ZrMoTe4 (Cm), sheet, 2 layers
functional: v2-sregTM
remark: doubtful: the average over energy may be far from the value at the Fermi level itself, and can even change the other way
DOS within ~0.2 eV of EF: 0.629 states/eV per atom

(10-10)-oriented SnZnYb surface (P63mc), d_slab = 11.9 Å
functional: SOGGA
remark: doubtful
DOS within ~0.2 eV of EF: 0.463 states/eV per atom

(100)-oriented Ga2Mo2Ti surface (P4/mbm), d_slab = 6.7 Å
functional: LDA
DOS within ~0.2 eV of EF: 0.898 states/eV per atom

(001)-oriented Ir2Lu5 surface (C2/c), d_slab = 3.5 Å
functional: PBEsol
DOS within ~0.2 eV of EF: 0.967 states/eV per atom

(010)-oriented Mo5Ti3 surface (C2/m), d_slab = 6.7 Å
functional: PBEsol
DOS within ~0.2 eV of EF: 1.226 states/eV per atom

AgPdSr2, (110)-oriented slab, ≈13 Å thick, Ag → Au substitution at the outermost Ag sites
functional: r2SCAN
remark: doubtful
DOS within ~0.2 eV of EF: 0.528 states/eV per atom

Mg5In (R32)
functional: HSE06
DOS within ~0.2 eV of EF: 0.381 states/eV per atom

AgY4La (P4/mmm)
functional: r²SCAN+SOC
DOS within ~0.2 eV of EF: 1.571 states/eV per atom

InCuCa (P-62m)
functional: LDA
DOS within ~0.2 eV of EF: 0.551 states/eV per atom

ZnNiYSi2 (I-4m2)
functional: HSE06
DOS within ~0.2 eV of EF: 0.172 states/eV per atom

BaFe2Si2 (I4/mmm), (101) surface, 3.8 Å film
functional: PBEsol
DOS within ~0.2 eV of EF: 1.139 states/eV per atom
largest atomic spin magnetic moment: 1.707 Bohr magnetons

Pt2Ta (Cmcm)
functional: PBEsol
DOS within ~0.2 eV of EF: 0.440 states/eV per atom

TaWCo4 (P63mc), (10-10) surface, 12.1 Å film
functional: r²SCAN+rVV10
DOS within ~0.2 eV of EF: 1.297 states/eV per atom

(100)-oriented NiBaSi surface (P4/nmm), d_slab = 10.0 Å
functional: r²SCAN+rVV10
DOS within ~0.2 eV of EF: 0.766 states/eV per atom

LaZnAl (C2/m), (110) surface, 7.9 Å film
functional: BLYP
DOS within ~0.2 eV of EF: 0.847 states/eV per atom

(110)-oriented Al5Ni2Pt2Ru surface (P4mm), d_slab = 6.4 Å
functional: r2SCAN
remark: doubtful
DOS within ~0.2 eV of EF: 0.421 states/eV per atom

(110)-oriented Pt2LaGe surface (Pnma), d_slab = 7.7 Å
functional: HSE06
DOS within ~0.2 eV of EF: 0.371 states/eV per atom

BiSnIn, (100)-oriented slab, ≈9 Å thick, In → Hg substitution at the outermost In sites
functional: r2SCAN
DOS within ~0.2 eV of EF: 0.430 states/eV per atom

BiSc2Se (R3m)
functional: PBEsol
DOS within ~0.2 eV of EF: 0.708 states/eV per atom
avg. Fermi velocity vF: 3.224 10⁵ m/s

(11-20)-oriented SnInSc4C2 surface (P-6m2), d_slab = 8.3 Å
functional: PBEsol
DOS within ~0.2 eV of EF: 0.555 states/eV per atom

Ni4Au2Si7 (C2/m), (001) surface, 7.5 Å film
functional: r²SCAN+SOC
DOS within ~0.2 eV of EF: 0.457 states/eV per atom

Ni2W, (110)-oriented slab, t_film ≈ 11 Å, surface ∥ parent {111}_cubic
functional: HSE06
DOS within ~0.2 eV of EF: 0.444 states/eV per atom

(110)-oriented Hg2Rb4O surface (C2/m), d_slab = 12.3 Å
functional: PBEsol
DOS within ~0.2 eV of EF: 0.441 states/eV per atom

Ti2ZrHf6 (P6/mmm)
functional: vdW-DF3-opt2
DOS within ~0.2 eV of EF: 0.952 states/eV per atom

(11-20)-oriented CuNiSr2P2 surface (P-6m2), d_slab = 4.0 Å
functional: AM05
DOS within ~0.2 eV of EF: 0.642 states/eV per atom

CrPd8 (I4/mmm), (100) surface, 8.2 Å film
functional: r2SCAN
remark: not the ground state
DOS within ~0.2 eV of EF: 1.575 states/eV per atom
spin polarization near EF: 48.10 %
largest atomic spin magnetic moment: 3.374 Bohr magnetons

(10-10)-oriented Au2YMg surface (P63/mmc), d_slab = 12.0 Å
functional: HSE06
remark: doubtful
DOS within ~0.2 eV of EF: 0.422 states/eV per atom

Pd4Au3Al (I4/mmm), (100) surface, 10.2 Å film
functional: BEEF-vdW
DOS within ~0.2 eV of EF: 0.306 states/eV per atom

(110)-oriented CoMnVSi surface (F-43m), d_slab = 5.9 Å
functional: optPBE-vdW
DOS within ~0.2 eV of EF: 0.856 states/eV per atom
spin polarization near EF: -5.03 %
largest atomic spin magnetic moment: 0.496 Bohr magnetons

ScPtAgIn (F-43m)
functional: r²SCAN+SOC
DOS within ~0.2 eV of EF: 0.467 states/eV per atom
avg. Fermi velocity vF: 5.667 10⁵ m/s

PtPdGe (P4/nmm)
functional: HSE06
DOS within ~0.2 eV of EF: 0.124 states/eV per atom

FeMnBaP2, (100)-oriented slab, ≈8 Å thick, Mn → Co substitution at the outermost Mn sites
functional: PBEsol
DOS within ~0.2 eV of EF: 0.695 states/eV per atom
spin polarization near EF: -8.57 %
largest atomic spin magnetic moment: 1.775 Bohr magnetons